Simulation summary

r2SCAN+rVV10 gives tricarbonyl(trimethylenemethane)ruthenium adsorbed on non-crystalline RuO2 skin on Ru(0001) carrying 3.8 OH groups per nm² (native oxide of ruthenium, modelled) (1.57 nm² of surface per supercell) (remark: not checked against measurements; includes a change of the surface's moments; one patch of a glass that a learned potential made; the adsorbed molecule has a nearly broken bond) an adsorption energy of the intact molecule, negative when bound of -1.14 eV.
r²SCAN predicts that TiCr2 (space group Fd-3m) (r2SCAN structure) has an average Fermi velocity of 4.72 ×10⁵ m/s.
binary-encounter-Bethe (BEB) theory on Hartree-Fock orbitals with an ωB97M-V threshold gives gaseous SiF3(NH3) (name: amminetrifluorosilicon) (remark: not checked against measurements) an electron-impact TICS at 10 eV of 0.207 Å², an electron-impact TICS at 12 eV of 0.412 Å², an electron-impact TICS at 15 eV of 0.672 Å², an electron-impact TICS at 20 eV of 1.51 Å², an electron-impact TICS at 30 eV of 4.03 Å² and an electron-impact TICS at 50 eV of 6.65 Å².
r²SCAN gives a Zn atom (bonded to 4 O; 2.14 Å from the defect) at an O vacancy (charge 0; the missing O was bonded to 2 In and 2 Zn; nearest metals In at 1.7 Å, Zn at 1.9 Å, In at 2.1 Å, Zn at 2.1 Å and Ga at 3.4 Å) in InGaZnO4 in a low-density amorphous state at 5.24 g/cm³ (remark: such values missed their lab check; a learned potential made the glass) a ⁶⁷Zn quadrupole coupling constant (C_Q) of 34.6 MHz and a η (EFG) of 0.68.
r²SCAN predicts that wurtzite Ga0.75Sc0.25N with 12.5% In on the cation sublattice (zero external stress, single Ga30Sc12In6N48 SQS cell, concerted ferroelectric switching via layered hexagonal geometry) (remark: not checked against measurements) has a switching barrier Eb of 258.2 meV per formula unit, an energy of the switched state relative to the initial state, with the dopant sites unchanged of 4.0 meV per formula unit and a Ps = ΔP/2 along the c axis of 118.0 μC/cm2.
ωB97M-V//ωB97X-D3(BJ) gives the Al(OSiH3) + Cl channel of gas-phase AlCl(OSiH3) dissociation (remark: not checked against measurements) a D_0 of 2.80 eV.
r2SCAN with HSE06 band edges gives interstitial W in InAl7N8 (space group Cm) (an ordered alloy) (remark: a lower state may be missing; a further charge may be stable) a lowest stable charge state q of 0.00 e.
r2SCAN+rVV10 predicts that ZrCp(NMe2)3 adsorbed on α-cristobalite SiO2(101) with 4.9 single silanols per nm² (molecular adsorbate, areal density 0.61 nm⁻²) (remark: at best metastable, as a reacted form is lower in r2SCAN+rVV10) has a net atoms-in-molecules (Bader) charge on the adsorbate of 0.18 e and an adsorption-induced change in vacuum level, ΔE_vac of -1.00 eV.
DD-PBE0 gives V_O defect in amorphous In-Ga-Zn oxide, In/Ga/Zn = 2/1/3 (realization no. 4 of the 162-atom cell, electron chemical potential at the CBM, atomic reference ½O2) (remark: a learned potential made the glass; not checked against measurements; corrected for the glass's own relaxation) a defect formation energy at the lowest-energy site, q = +2 of 2.03 eV.
r2SCAN+rVV10 predicts that a T-phase (P42/nmc) ZrO2 (101) film with 2 layers of metal ions and vacuum on both sides (indices based on a 3.6 × 3.6 × 5.2 Å unit cell, F substituted for 4 O per 45 Å² on each face, 2 F per O removed) (remark: not checked against measurements; the film left that phase as it relaxed, and what it became depends on the search; the phase may yet survive in DFT) has a mean Bader charge of the cations in cation layer 1, counted inward from the surface and averaged over the two faces of 2.77 e.
r2SCAN molecular dynamics gives a recoiling O atom in Al2O3 (corundum structure, bonded to 4 Al, 190-atom cell at 0 K, kicked along [0.96 -1 0.04 0.74], 29° from pointing at a bonded neighbour, on a line that passes 0.8 Å from the O atom 2.6 Å ahead) (remark: this method missed its lab check in oxides; from the kinematics of one head-on collision with a free atom) a kinematic threshold energy Eth of incident H ions for any lasting lattice damage of 201 eV, a kinematic threshold energy Eth of incident He ions for any lasting lattice damage of 70.0 eV, a kinematic threshold energy Eth of incident B ions for any lasting lattice damage of 46.5 eV, a kinematic threshold energy Eth of incident F ions for any lasting lattice damage of 45.1 eV, a kinematic threshold energy Eth of incident Ar ions for any lasting lattice damage of 54.9 eV and a kinematic threshold energy Eth of incident As ions for any lasting lattice damage of 77.2 eV.
rev-vdW-DF2 predicts that scission of chemisorbed CH3C(C)CCH2 into adsorbed CH3CC and adsorbed CH2C on CsCl-type RuSi(110) with Ru/Si termination has a length of the breaking C-C bond at the TS of 2.05 Å, an absolute value of the transition-state imaginary frequency, frozen slab of 405 cm-1, a net atomic Bader charges summed over the adsorbate in the transition state of -1.90 e and a zero-point vibrational energy correction to the forward reaction barrier of -0.08 eV.
harmonic transition-state theory on optB88-vdW//rev-vdW-DF2 predicts that CCHCHCHC* → CCHCHCC* + H* on Mo(110) (remark: the same calculation in rev-vdW-DF2 missed its lab check on barriers) has a log10 of the forward rate constant in s⁻¹ at 200 °C of 6.7, a log10 of the forward rate constant in s⁻¹ at 300 °C of 7.8, a log10 of the forward rate constant in s⁻¹ at 400 °C of 8.6 and a lg(k_rev/s⁻¹) at 300 °C, site-normalised, unit coverages of 4.0.
HSE predicts that the nitrogen-on-oxygen substitutional defect in amorphous indium-gallium-zinc oxide (In:Ga:Zn molar ratio of 4:2:3) (threefold O site in the pristine host, with Ga at 1.83 Å, Zn at 2.03 Å and In at 2.18 Å) (remark: a learned potential made the glass; not checked against measurements, and a related check on crystals missed; a single hole may be bound too weakly; one site in one model) has a (+/0) thermodynamic transition level below the conduction band edge of 0.66 eV, a (0/−) thermodynamic transition level below the conduction band edge of 0.36 eV, a (+/0) thermodynamic transition level above the valence band edge of 1.48 eV and a (0/−) thermodynamic transition level above the valence band edge of 1.78 eV.
GGA-PBEsol gives the Si adatom on Ru/Si-terminated Pnma Ru2Si(100) (ideal cut, lowest-energy termination) (remark: the same calculation in r2SCAN missed its lab check on pure metals' adatoms; this ideal face wouldn't be stable in equilibrium) a migration energy along [010] of 1.39 eV and an Em⊥, migration barrier perpendicular to the [010] direction of 1.60 eV.
r²SCAN predicts that the (501) symmetric tilt boundary about the [010] axis in β-phase Sn (remark: r2SCAN puts another bulk phase lower; a lower structure may exist; may depend on the cell's size) has a closest Sn-Sn contact distance of 2.95 Å.
transition-state theory on rev-vdW-DF2//r2SCAN+rVV10 gives the reaction TaCl5 → TaCl4* + Cl* at a full inhibitor layer of aniline (bound by aniline → C6H6N* + ½ H2; 2.0 per nm²) on clean W(110) (cell footprint 1.48 nm², gas pressure set to 10 Pa) (remark: not checked against measurements; the inhibitors move aside, over an unknown barrier; with estimated vibrations) a log10 of the site-normalized net reaction rate in s⁻¹ at 250 °C, with competing channels neglected of 4.1, a log10 of the site-normalized net reaction rate in s⁻¹ at 400 °C, with competing channels neglected of 4.0 and a log10 of the site-normalized net reaction rate in s⁻¹ at 550 °C, with competing channels neglected of 4.0.
ωB97M-V/SMD//B3LYP-D4 with 12 explicit outer waters gives the electrochemical reduction of [PtCl3(OH)2(H2O)]⁻(aq) to [PtCl3(H2O)]⁻(aq) + 2 H2O by 2 e⁻ and 2 H⁺ (remark: the method's mean absolute error on like measurements is 0.19 V; a species may have a lower form) an E° vs SHE of 1.20 V.
harmonic transition-state theory on rev-vdW-DF2 gives the reaction ScCp3* → Sc(cyclo[CCHCHCHCH])Cp2* + H* on Al/Sc-terminated Al3Sc(111) (remark: this method missed its lab check on barriers; the surface itself rearranges; a lower path, on which other bonds change too, may exist) a lg(k_rev/s⁻¹) at 300 °C, site-normalised, unit coverages of -3.8.
HSE predicts that N_O in a-In2O3 (EF = EC, relative to ½N2 and ½O2, O site with In neighbors at 2.15, 2.17, 2.20 and 2.33 Å in the pristine host) (remark: a learned potential made the glass; not checked against measurements, and a related check on crystals missed; one site in one model) has a formation energy in charge state +1 of 5.21 eV and a formation energy in charge state -1 of 4.10 eV.
HSE predicts that O-site F in amorphous In-Ga mixed oxide ([In]:[Ga] = 1:1) (where the host O had one 1.83 Å bond to Ga and two bonds to In of 2.09 and 2.10 Å) (remark: a learned potential made the glass; not checked against measurements; one site in one model; the ion has left its site, so it's more like an interstitial near a neutral vacancy) has a (+/−) thermodynamic transition level below the conduction band edge of -0.64 eV.
rev-vdW-DF2 predicts that an ordered monolayer of the phosphonic acid C8H19O3P (R-PO(OH)2 → RPO3H* + ½ H2, R = octyl) on bare Cu(111) (4.55 molecules per nm², 1 per cell) has a no. of gauche bonds in tails of 0 per cell, an average number of bonds formed with the substrate of 3 per molecule and a mean molecule–substrate oxygen–copper bond distance of 2.19 Å.
rev-vdW-DF2 gives the reaction HF* → F* + H* on Ru(0001) precovered with 9.8 O per nm² (1.02 nm² cell) (remark: this method missed its lab check on clean surfaces' barriers; it binds differently on the clean surface) a transition-state energy relative to that on the clean surface, both referenced to the gas phase of 0.35 eV.
r2SCAN+rVV10 predicts that Co_3 cluster on monolayer WSe2 (lowest-energy flat-lying configuration) has a shortest Co-Co distance in the cluster of 2.20 Å, a nearest-neighbour distance to surface Se of 2.32 Å, a total Bader charge of the cluster of 0.46 e, a total Hirshfeld spin moment of the cluster of 5.5 μB and an adhesion energy of the cluster to the support, without cluster relaxation energy (positive = attractive) of 1.81 eV.